First-principles data

optB88-vdW//rev-vdW-DF2 predicts that N-N bond scission in adsorbed N2 to give 2 N* on Ir(100) (remark: the same calculation in rev-vdW-DF2 missed its lab check) has an activation barrier relative to the adsorbed reactant of 1.21 eV and an Ea,app (from the gas-phase reactant) of 0.52 eV. r2SCAN+rVV10//rev-vdW-DF2 predicts that the reaction CH3CH2I* → CH2CH2I* + H* on Mo(110) precovered with 1.7 PhEt per nm² (1.75 nm² cell, PhEt: ethylbenzene) (remark: the same calculation in rev-vdW-DF2 missed its lab check on clean surfaces' barriers; the layer rearranges into a higher form than its reference, and a lower one may exist; the search may have missed a lower arrangement of the layer; the saddle is mainly another motion than the bond's breaking; a reactant or product has no intact minimum; further bonds break past the saddle) has an activation barrier relative to the adsorbed reactant of 0.24 eV. rev-vdW-DF2 predicts that the reaction Ru(C2H5)Cp(CO)2* → Ru(C2H5)Cp(CO)* + CO* on Ru(0001) precovered with 7.5 NH per nm² (surface cell area 1.59 nm²) (remark: this method missed its lab check on clean surfaces' barriers; the layer has a lower arrangement that the search missed) has an activation barrier relative to the adsorbed reactant of 0.14 eV, an Ea,app (from the gas-phase reactant) of -1.85 eV and a transition-state energy relative to that on the clean surface, both referenced to the gas phase of 0.83 eV. RPBE//rev-vdW-DF2 gives the reaction Co(acac)2* → Co(acac)* + acac* on Si-terminated CoSi2(111) precovered with 16.1 Si per nm² (1.49 nm² cell, acac: acetylacetonate) (remark: the barrier may be too high, as the path starts above the reactants' lowest state; the program warned about an electronic state; the reactant is unbound in this method, so this means little) an activation barrier relative to the adsorbed reactant of 0.73 eV. r2SCAN+rVV10//rev-vdW-DF2 predicts that the reaction BH2N(C(CH3)(NCH3))(CH3)* → BHN(C(CH3)(NCH3))(CH3)* + H* on Rh(111) (remark: the same calculation in rev-vdW-DF2 missed its lab check; a lower, chelated state may have been missed; the slab's lower magnetic state isn't used) has an activation barrier relative to the adsorbed reactant of 0.04 eV. rev-vdW-DF2 predicts that the reaction SiH3N(CH3)2* → SiH2N(CH3)2* + H* on Si-terminated tetragonal MoSi2(112) precovered with 3.6 (Cp) per nm² (surface cell area 1.65 nm²) (remark: this method missed its lab check on clean surfaces' barriers; the layer rearranges into a higher form than its reference, and a lower one may exist; the search may have missed a lower arrangement of the layer) has an activation barrier relative to the adsorbed reactant of 1.11 eV and an Ea,app (from the gas-phase reactant) of 0.73 eV. RPBE//rev-vdW-DF2 gives the reaction iPr-dad* → CH3CH(CH2)NCHCHNCH(CH3)CH3* + H* on Al-terminated NiAl(100) (iPr-dad: 1,4-diisopropyl-1,4-diazabutadiene) an activation barrier relative to the adsorbed reactant of 1.35 eV and an Ea,app (from the gas-phase reactant) of -0.73 eV. optB88-vdW//rev-vdW-DF2 gives the reaction Cu(P(CH3)3)(acac)* → Cu(CH3C(O)CHC(CH2)O)(P(CH3)3)* + H* on Al/Cu-terminated θ-CuAl2(101) (acac: acetylacetonate) (remark: the same calculation in rev-vdW-DF2 missed its lab check; only an estimate, as no saddle converged) an activation barrier relative to the adsorbed reactant of 0.86 eV and an Ea,app (from the gas-phase reactant) of -2.00 eV. RPBE//rev-vdW-DF2 predicts that TiF4(ads) → TiF3(ads) + F(ads) on C54 TiSi2(111) (Si termination, CH3 precoverage 8.8 nm⁻²) (surface cell area 1.36 nm²) (remark: the surface itself rearranges; the layer rearranges into a higher form than its reference, and a lower one may exist; may include a further rebuilding of the surface; DFT didn't follow the whole path) has an activation barrier relative to the adsorbed reactant of 2.45 eV, an Ea,app (from the gas-phase reactant) of 2.52 eV and a transition-state energy relative to that on the clean surface, both referenced to the gas phase of 1.85 eV. optB88-vdW//rev-vdW-DF2 predicts that the reaction Zn(Me-amd)(C2H5)* → Zn(Me-amd)* + C2H5* on Ni(111) (Me-amd: N,N'-dimethylacetamidinate) (remark: the same calculation in rev-vdW-DF2 missed its lab check; only an estimate, as no saddle converged) has an activation barrier relative to the adsorbed reactant of 0.51 eV and an Ea,app (from the gas-phase reactant) of -2.09 eV. RPBE//rev-vdW-DF2 predicts that the reaction Zr(N(CH3)2)4* → Zr(CH3NCH2)(N(CH3)2)3* + H* on Al-terminated D023-ZrAl3(110) (remark: the barrier may be too low, as DFT didn't follow the whole path) has an activation barrier relative to the adsorbed reactant of 0.92 eV and an Ea,app (from the gas-phase reactant) of 0.75 eV. optB88-vdW//rev-vdW-DF2 gives SiH3N(CH3)2* dissociation into SiH2N(CH3)2* and H* on Si-terminated Mo3Si(110) with 8.9 preadsorbed Cl atoms per nm² (surface cell area 1.35 nm²) (remark: the same calculation in rev-vdW-DF2 missed its lab check on clean surfaces' barriers; the layer rearranges into a higher form than its reference, and a lower one may exist) an activation barrier relative to the adsorbed reactant of 1.84 eV and an Ea,app (from the gas-phase reactant) of 1.30 eV. rev-vdW-DF2 gives dissociation of adsorbed Al(CH3)Cl into Al(CH3)* and Cl* on Al-terminated Ni2Al3(10-11) (remark: this method missed its lab check) an activation barrier relative to the adsorbed reactant of 0.03 eV. optB88-vdW//rev-vdW-DF2 predicts that Hf(NH3)F4(a) → Hf(NH3)F3(a) + F(a) on HfN(100)-Hf/N (remark: the same calculation in rev-vdW-DF2 missed its lab check) has an activation barrier relative to the adsorbed reactant of 1.19 eV.